## V_O defect in the interface region of a-ZrO2 on a-Al2O3, 0.9 Å into the amorphous Al2O3 from interface 1, at a site bonded to 2 Al + 1 Zr
HSE06 results
remark: one site in one model; includes a wider rearrangement of the stack; not converged with the cell's size; a lower structure may be missing; this method missed its lab check
Et − Ev (+2/0), a-ZrO2: 4.11 eV
energy from the +2/0 transition level up to the amorphous ZrO2 CBM: 0.96 eV
Et − Ev (+2/0), a-Al2O3: 4.13 eV
energy from the +2/0 transition level up to the amorphous Al2O3 CBM: 1.31 eV